Simulation summary

MACE-MPA-0 (machine-learned potential) gives the Mg₂CdZnSe₄(010) surface [Cm, no. 8] (6.3-Å-thick slab) a surface formation energy of 0.35 J m-2.
LDA predicts that the SrAgAl₂Si(100) surface [Imm2, no. 44] (4.2-Å-thick slab) (remark: doubtful: it includes the strain energy of another functional's geometry) has a surface formation energy of 1.11 J m-2.
r2SCAN+rVV10 predicts that the CrMnAl₂(110) surface [P4mm, no. 99] (6.1-Å-thick slab) has a surface formation energy of 2.18 J m-2.
GGA-PBEsol predicts that the PbCdSe₂(101̄0) surface [P6₃mc, no. 186] (7.3-Å-thick slab) has a surface formation energy of 0.16 J m-2.
r²SCAN gives the (110) surface of V4CrCo [P4/mmm] (8.2 Å film) a surface formation energy of 2.89 J m-2.
rSCAN gives the (100) surface of GaAl4N5 [I-4] (10.4 Å film) (remark: doubtful: it includes the strain energy of another functional's geometry) a surface formation energy of 4.37 J m-2.
HSE gives the VRhSb(110) surface [F4̄3m, no. 216] (4.2-Å-thick slab) (remark: doubtful: it includes the strain energy of another functional's geometry) a surface formation energy of 1.19 J m-2.
SCAN+rVV10 predicts that the 4H hexagonal Ag(112̄0) surface (7.2-Å-thick slab) (remark: doubtful: it includes the strain energy of another functional's geometry) has a surface formation energy of 1.28 J m-2. Measurements on Ag (Fm-3m) find a mean surface energy of 1.13 J/m².
MACE-MPA-0 (machine-learned potential) gives the (100) surface of Rb2RuCl4Br2 [I4/mmm] (7.1 Å film) a surface formation energy of 0.09 J m-2.
MACE-MPA-0 (machine-learned potential) gives the Hf₄C₂SiGe(112̄0) surface [P6̄m2, no. 187] (4.9-Å-thick slab) a surface formation energy of 2.05 J m-2.
MACE-MPA-0+D3(BJ) (machine-learned potential) gives the MgGaNO(100) surface [Pca2₁, no. 29] (14.0-Å-thick slab) a surface formation energy of 1.74 J m-2.
r²SCAN predicts that the (110) surface of Co3PdNi2 [P4/mmm] (7.1 Å film) has a surface formation energy of 2.08 J m-2.